DFT results

## an isolated pair of neutral Se and Ba atoms, lowest electronic state found, head-on collision, by centre-of-mass energy
scalar-relativistic r2SCAN results
remark: not checked against measurements
distance of closest approach at 1 eV: 2.004 Å
distance of closest approach at 3 eV: 1.931 Å
distance of closest approach at 10 eV: 1.766 Å
distance of closest approach at 30 eV: 1.527 Å
distance of closest approach at 100 eV: 1.218 Å
distance of closest approach at 300 eV: 0.936 Å

## free pair of neutral nickel and arsenic atoms, lowest electronic state found, head-on collision, by centre-of-mass energy
scalar-relativistic MP2 results
remark: not checked against measurements; far from CCSD(T), as second order isn't enough
distance of closest approach at 1 eV: 1.563 Å
distance of closest approach at 3 eV: 1.511 Å
distance of closest approach at 10 eV: 1.391 Å
distance of closest approach at 30 eV: 1.215 Å

## free pair of neutral argon and selenium atoms, lowest electronic state found, head-on collision, by centre-of-mass energy
scalar-relativistic ωB97M-V results
remark: not checked against measurements
distance of closest approach at 1 eV: 2.435 Å
distance of closest approach at 3 eV: 1.896 Å
distance of closest approach at 10 eV: 1.582 Å
distance of closest approach at 30 eV: 1.321 Å
distance of closest approach at 100 eV: 1.035 Å
distance of closest approach at 300 eV: 0.765 Å

## free pair of neutral calcium and scandium atoms, lowest electronic state found, head-on collision, by centre-of-mass energy
scalar-relativistic CCSD(T) results
remark: not checked against measurements
distance of closest approach at 3000 eV: 0.3168 Å